formula	space group	method	result
monoclinic Np3Zr2Si4	P21/c	r2SCAN	V/N 21.5 Å³/atom
hexagonal KBeNbO4	P63	r2SCANh	formation enthalpy -2.74 eV per atom
rhombohedral Na2Ni2F9	R3	r2SCAN+U	formation enthalpy -2.07 eV per atom
rhombohedral Na3AsS3	R3c	PBE	formation enthalpy -0.85 eV per atom
monoclinic Na2FeO3	C2	r2SCAN+U	maximum local moment m_max 3.95 Bohr magnetons; spontaneous magnetization 0.00 T; ferromagnetic stabilization energy relative to the lowest competing magnetic order -1 meV per magnetic atom
rhombohedral GdCu3S3	R-3	PBE	maximum local moment m_max 6.84 Bohr magnetons; spontaneous magnetization 0.00 T; ferromagnetic stabilization energy relative to the lowest competing magnetic order -7 meV per magnetic atom
cubic Li2IrIn	F-43m	r2SCAN	density 8.68 g/cm³; energy of cohesion 3.49 eV per atom; total DOS at the Fermi energy 0.29 per eV per atom
double perovskite Ba2NiOsO6	-	r2SCAN	density 7.93 g/cm³; energy relative to the most stable decomposition products -16 meV/atom; energy of cohesion 5.45 eV per atom; total DOS at the Fermi energy 0.62 per eV per atom
rhombohedral MgSn(BO3)2	R-3	HSE06	computed Eg (direct) 6.00 eV; computed band gap including spin-orbit coupling 5.90 eV; density 4.51 g/cm³; energy relative to the most stable decomposition products -6 meV/atom
rhombohedral Ge2Te3	R3	r2SCAN+rVV10	V/N 48.1 Å³/atom
hexagonal TaBeB	P-62m	PBE	formation enthalpy -0.41 eV per atom
cubic ordered KTa0.75Nb0.25O3	Im-3m	r2SCAN	magnetization M 0.00 μB per atom
monoclinic NaSrN	C2/m	r2SCAN+rVV10	density 2.41 g/cm³; energy relative to the most stable decomposition products 73 meV/atom; energy of cohesion 3.04 eV per atom; total DOS at the Fermi energy 0.38 per eV per atom
orthorhombic Li2VF4	Imma	r2SCAN+U	density 3.15 g/cm³
monoclinic LiOH·H2O	C2/m	r2SCAN	shear modulus of elasticity 16.8 GPa; Young's modulus of elasticity 44 GPa
tetragonal Cs2RbBr3	P4/mmm	an optimally tuned hybrid (PBE-based, with a spin-orbit correction)	computed optimally tuned hybrid-functional separation between the lowest direct gap and the fundamental gap 0.00 eV